First-principles data

r2SCAN meta-GGA run on rock salt MgSe, Ni-on-Mg substitution (NiMg), 1-in-27 replacement finished: substitutional energy = 2.76 eV
BLYP run on Cs2ZnP2Se6 [P-1, triclinic], Al-on-Zn substitution (AlZn), 1-in-4 replacement finished: net spin magnetisation per cell = 1 μB, max. atomic spin moment m_s = 0.311 μB